First-principles data

crystal & case & functional & remark & result \\
\hline
gaseous CoI & - & ωB97M-V//PBE0-D3(BJ) & spin-orbit coupling is treated only roughly & ground-spin-state multiplicity 3 \\
gaseous RhF2(NH2)⁻ & anion of: amidodifluororhodium & ωB97M-V//ωB97X-D3(BJ) & - & spin degeneracy of the electronic ground state 2 \\